DFT results

1. Nd2CuO4-type PdLa₂O₄: r²SCAN total magnetic moment per atom 0.00 Bohr magnetons per atom
2. Y4MgNi4 in Immm: r²SCAN total magnetic moment per atom 0.00 Bohr magnetons per atom
3. Li₃Ca₃Zn₂P₂ (lithium calcium zinc phosphide) in R3m: GGA-PBE total magnetic moment per atom 0.00 Bohr magnetons per atom
4. Ti₂CsSeS₃ in R3̄m: GGA-PBE total magnetic moment per atom 0.00 Bohr magnetons per atom
5. GaZrS (gallium zirconium sulfide) in P4/nmm: r2SCAN+rVV10 total magnetic moment per atom 0.00 Bohr magnetons per atom
6. PrFeSi (praseodymium iron silicide) in P4/nmm: r²SCAN (remark: 4f moments left out) total magnetic moment per atom 0.00 Bohr magnetons per atom
7. TlSn₂F₅ (thallium tin fluoride) in P2₁/m: optB86b-vdW total magnetic moment per atom 0.00 Bohr magnetons per atom
8. germanium monotelluride (GeTe) in R3̄m: r2SCAN+D4 total magnetic moment per atom 0.00 Bohr magnetons per atom